At the DFT-PBEsol level, interstitial B at the (112)[1-10] symmetric tilt grain boundary in C11b WSi2 (one impurity atom per 0.82 nm²) (remark: not checked against measurements) shows a segregation energy at the most stable site, relative to an interstitial site in bulk WSi2 (negative = favourable) of -1.99 eV.